compound; system; method; remark; length of the diffusive jump over the energy barrier [Å]; maximum displacement of any glass atom between the initial and final states of the hop [Å]; single-hop migration barrier from the shallower site (coarser settings) [eV]; ETS − E(deeper site) for that single hop at coarser settings [eV]
hydrogenated amorphous silicon, with 10% H (modelled as H12Si108); one Kr atom, at one cell's bottleneck, in a ring of 8 Si atoms, centred 2.17 Å from the nearest atom of the undisturbed glass, closest contact Kr to Si 2.82 Å; r²SCAN+rVV10; "a learned potential made the glass; bonds of the glass change; a lower path may be missing"; 3.5; 0.4; 1.10; 2.28